Calculated properties

| formula | case | functional | remark | result |
|---|---|---|---|---|
| non-crystalline Si3N4 with areal densities of 4.3 fluorine atoms/nm² and 4.3 NH groups/nm² | etch step (*N)3SiF + CH3F(g) → (*N)2SiF2 + *N(CH3) (CH3F breaking the Si-N back bond), Si site, starting coordination 1 F (1.58 Å) + 3 N (1.73, 1.77, 1.80 Å), rupture of the 1.80 Å bond, lateral cell area 1.16 nm² | r2SCAN+rVV10 | not checked against measurements; its edge-sharing tetrahedra may be unusually reactive; one patch of a glass that a learned potential made; one site of one small amorphous model; the surface is metastable, as it has a lower form | reaction energy ΔEr (product relative to isolated reactants) -1.21 eV |
| surface reaction HCOOH(ads) → CHOH(ads) + O(ads) on Cp-covered Ir(111) (1.9 Cp nm⁻²) | surface cell area 1.61 nm² | RPBE//rev-vdW-DF2 | not checked against measurements; the layer has a lower arrangement that the search missed | reaction energy E_rxn, non-interacting separate adsorbates 0.41 eV |
| hydrogen-free silicon oxycarbide glass with 9 atomic percent carbon (simulated as Si42C10O64) | reaction Si-O + HBr → Si-Br + H-O of one molecule with one Si-O bond, one site picked for a low-lying TS, d(Si–O) = 1.65 Å, ∠Si–O–Si = 92°, attacked Si bound to 3 O + 1 C, leaving O to 2 Si | r2SCAN on r2SCAN+rVV10 geometries | the same calculation in r2SCAN+rVV10 missed its lab check on reaction energies; the glass is a bond-switching model | reaction energy ΔE referenced to the isolated molecule and the bare glass, negative if favorable 0.00 eV |
| adsorbate-free hexagonal La2O3(0001) | etch step SF4(g) → F (on 3 La) + SF3 (on 2 La and 1 O), with the surface's La-O formed (SF4 breaking its S-F bond), 1.20 nm² surface cell | r2SCAN+rVV10 | not checked against measurements | reaction energy ΔEr (product relative to isolated reactants) -1.87 eV |
| elementary step cyclo[C(CHO)CHCHCHCH]* + O* -> cyclo[C(CO)CHCHCHCH]* + OH* on the Rh(100) surface | - | RPBE//rev-vdW-DF2 | not checked against measurements | reaction energy E_rxn, non-interacting separate adsorbates -0.27 eV |
| the reaction CCHCHCHCC* → CHCHCHC* + C2* on Si-terminated TiSi(210) (axes b < c < a) | - | rev-vdW-DF2 | not checked against measurements | reaction energy E_rxn, non-interacting separate adsorbates 0.07 eV |
| α-phase Al2O3(0001) surface after hydroxylation, with an areal density of bridging OH of 15.3 nm⁻² | reaction O-H* + O-AlMe2* → (O)2AlMe* + CH4 (later ligand exchange; following O-H* + AlMe3 → O-AlMe2* + CH4; the grafted Al is bonded to one O and one OH of the surface), 1.37 nm² surface cell | RPBE//r2SCAN+rVV10 | not checked against measurements | reaction energy to infinitely separated products (best site among those sampled) -1.92 eV |
| Al(CH3CH(CH2)CH3)I* → AlI* + CH3CH(CH2)CH3* on the Al-terminated D0_23-ZrAl3(110) surface | - | r2SCAN+rVV10//rev-vdW-DF2 | this method puts whole depositions too far uphill | reaction energy E_rxn, non-interacting separate adsorbates 0.41 eV |
| otherwise H-covered Ge(001) with a (2×1) reconstruction | reaction GeH2* → Ge* + H2(g) (elimination from an adsorbed fragment; the group's H leaves with one of its own H atoms) bridging neighbouring atoms of two dimers in one row (Ge and Ge), 2.56 nm² surface cell | r2SCAN+rVV10 | not checked against measurements | ΔE to the non-interacting products (reaction energy) 0.56 eV; ΔEr to the adsorbed product state, prior to desorption 0.54 eV; desorption energy of the gas-phase product 0.02 eV |
| dissociation of adsorbed CH2OH into CHOH* and H* on Al-terminated Ni2Al3(10-11) | - | optB88-vdW//rev-vdW-DF2 | not checked against measurements | reaction energy E_rxn, non-interacting separate adsorbates 0.36 eV |
| amorphous CaMgSi2O6 | reaction Si-O + NH3 → Si-NH2 + H-O of one molecule with one Si-O bond, at one 1.62 Å bond picked for a low transition state, with the attacked Si bonded to 4 O, and the leaving O to 1 Si, 2 Mg and 1 Ca at angles of 77°, 96° and 147° to the bond | r2SCAN+rVV10 | this method missed its lab check on reaction energies; a learned potential made the glass; other bonds change too; the search is unsure in glasses with a metal; the attacked bond doesn't fully break | reaction energy ΔE referenced to the isolated molecule and the bare glass, negative if favorable 0.72 eV |
| low-density SiO2 glass | reaction Si-O + NH3 → Si-NH2 + H-O of one molecule with one Si-O bond, attack on Si bonded to 4 O, cleaving one typical 1.61 Å bond to O that bridges 2 Si at 146° | r2SCAN on r2SCAN+rVV10 geometries | the same calculation in r2SCAN+rVV10 missed its lab check on reaction energies; the glass is a bond-switching model | reaction energy ΔE referenced to the isolated molecule and the bare glass, negative if favorable 1.18 eV |